DFT results

Task: estimate the DFT (LDA) result for ordered In$_{0.75}$Al$_{0.25}$P$_{0.75}$As$_{0.25}$ (space group P3m1, trigonal).
Answer: E$_{form}$ -0.27 eV/atom

Task: estimate the r2SCAN+SOC result for NbMoMgC (space group P$\bar{3}$m1, trigonal) (remark: doubtful: it includes the strain energy of another functional's geometry).
Answer: E$_{form}$ -0.18 eV/atom

Q: What does DFT-PBEsol give for AuAg$_4$NiSn$_2$ (space group Amm2, orthorhombic)?
A: The E$_{form}$ is -0.02 eV/atom.

Q: What does DFT-PBEsol give for HfMo2Si3C6 (space group P3m1)?
A: The E$_{form}$ is 0.08 eV/atom.

Q: What does SevenNet-0 (machine-learned potential) give for Cd$_2$Bi$_2$O$_7$ (space group C2/m, monoclinic)?
A: The E$_{form}$ is -0.84 eV/atom.

Task: estimate the DFT-PBEsol result for CaLu$_2$O$_4$ (space group Fd$\bar{3}$m, cubic).
Answer: E$_{form}$ -3.42 eV/atom

Q: What does DFT-HSE06 give for ordered CuCNSe$_{0.5}$S$_{0.5}$ (space group Pm, monoclinic) (remark: doubtful: it includes the strain energy of another functional's geometry)?
A: The E$_{form}$ is 0.18 eV/atom.

Task: estimate the SCAN result for Fe3Ni (space group Cmmm) (remark: doubtful: it includes the strain energy of another functional's geometry).
Answer: E$_{form}$ -0.04 eV/atom

Q: What does DFT-PBEsol give for Li$_2$MgSnSe$_4$ (space group I$\bar{4}$, tetragonal)?
A: The E$_{form}$ is -0.91 eV/atom.

Q: What does AM05 give for Ba$_3$As$_2$Bi (space group P$\bar{6}$2m, hexagonal)?
A: The E$_{form}$ is -1.04 eV/atom.

Q: What does DFT-HSE06 give for Hf$_2$IrPtCu$_2$Al$_2$ (space group P$\bar{4}$m2, tetragonal) (remark: doubtful: it includes the strain energy of another functional's geometry)?
A: The E$_{form}$ is -0.84 eV/atom.

Task: estimate the DFT-r2SCAN result for Nb2Ru3 (space group I4/mmm).
Answer: E$_{form}$ -0.19 eV/atom

Q: What does DFT-r2SCAN give for Rh$_4$Co$_5$Ni (space group P$\bar{6}$m2, hexagonal) (remark: doubtful: it includes the strain energy of another functional's geometry)?
A: The E$_{form}$ is 0.06 eV/atom.

Task: estimate the DFT-PBEsol result for CaNiF$_5$ (space group Immm, orthorhombic) (remark: doubtful: it relaxed to a cell whose proportions differ from the given one's by over 8%).
Answer: E$_{form}$ -2.58 eV/atom

Q: What does SevenNet-l3i5 (machine-learned potential) give for PtNi$_2$Sn$_4$ (space group R$\bar{3}$m, rhombohedral)?
A: The E$_{form}$ is -0.32 eV/atom.

Task: estimate the DFT (LDA) result for ordered Mg$_{0.125}$Cd$_{0.875}$O (space group Cm, monoclinic) (remark: doubtful: it includes the strain energy of another functional's geometry).
Answer: E$_{form}$ -1.28 eV/atom

Q: What does DFT-r2SCAN give for Rh$_2$Co (space group C2/m, monoclinic)?
A: The E$_{form}$ is 0.01 eV/atom.

Q: What does DFT-HSE06 give for Ce2Pt4ZnPb3 (space group P-4m2) (remark: doubtful: it includes the strain energy of another functional's geometry)?
A: The E$_{form}$ is -0.82 eV/atom.

Task: estimate the AM05 result for KSnH (space group P2$_1$/m, monoclinic) (remark: doubtful: it includes the strain energy of another functional's geometry).
Answer: E$_{form}$ -0.18 eV/atom

Task: estimate the DFT-HSE06 result for ZnPb4S4Se (space group P1).
Answer: E$_{form}$ -0.56 eV/atom

Q: What does BEEF-vdW give for La2RhAl4Ge2 (space group I4/mmm) (remark: doubtful: it includes the strain energy of another functional's geometry)?
A: The E$_{form}$ is -0.73 eV/atom.

Q: What does PET-OMat-S (machine-learned potential) give for ZrAgZn$_2$ (space group Fm$\bar{3}$m, cubic)?
A: The E$_{form}$ is -0.19 eV/atom.

Q: What does r2SCAN+rVV10 give for NbHfPt$_2$S$_8$ (space group C2/m, monoclinic)?
A: The E$_{form}$ is -1.02 eV/atom.

Task: estimate the DFT-PBEsol result for Co$_4$LiGaGe$_2$ (space group P4/mmm, tetragonal).
Answer: E$_{form}$ -0.26 eV/atom

Q: What does PET-MAD-S 1.6 (machine-learned potential) give for Y$_2$Ga$_2$Si$_2$N (space group I4/mmm, tetragonal)?
A: The E$_{form}$ is -0.56 eV/atom.

Task: estimate the HSE06+D3(BJ) result for C$_{20}$H$_{12}$N$_4$S$_4$ (space group C2/c, monoclinic) (remark: doubtful: the cell isn't fully relaxed).
Answer: E$_{form}$ 0.05 eV/atom

Q: What does DFT (LDA) give for Tl$_2$TaSBr$_5$ (space group I4mm, tetragonal) (remark: doubtful: it includes the strain energy of another functional's geometry)?
A: The E$_{form}$ is -1.03 eV/atom.

Task: estimate the DFT (LDA) result for Ba$_2$SOCl$_2$ (space group C2, monoclinic).
Answer: E$_{form}$ -2.48 eV/atom

Q: What does r2SCAN+D3(BJ) give for C17Fe5PdO16 (space group P-1)?
A: The E$_{form}$ is -0.65 eV/atom.

Q: What does DFT-PBEsol give for Ti$_3$Cu$_4$SiGe (space group P$\bar{6}$2c, hexagonal)?
A: The E$_{form}$ is -0.43 eV/atom.

Q: What does LAK give for Hf$_4$Ga$_2$GeC (space group P$\bar{3}$m1, trigonal) (remark: doubtful: it includes the strain energy of another functional's geometry)?
A: The E$_{form}$ is -0.48 eV/atom.

Q: What does DFT-PBEsol give for Pd$_7$Ge$_2$Si$_2$ (space group P3m1, trigonal)?
A: The E$_{form}$ is -0.46 eV/atom.